Calculated properties

Crystal & System & Theory & Remark & Core-level Hf 4f7/2 binding energy (from the vacuum level of the adsorbate-free surface, calibrated to one measured line) [eV] \\
\hline
hydroxylated monoclinic HfO2(-111), with 2.3 terminal OH and 2.3 bridging OH per nm² & surface Hf atom (bonded to 6 O, and to O of the adsorbate; 1.9 Å below the adsorbate-free surface's top heavy atom) beside the adsorbed product of the step O-Hf(C5H5)(NMe2)2* + O3 → O-Hf(C5H5)(NMe2)(NMeCH2-OOOH)* (earlier: HfCp(NMe2)3 binds at O-H and loses NMe2 as HNMe2), coverage 0.76 per nm² & HSE06 ΔSCF on r²SCAN+rVV10 geometries & its lab check passed, but had no case like this; its calibration, in a metal, may not carry over; the product may have lower forms; less sure for a transition metal in a compound & 21.41 \\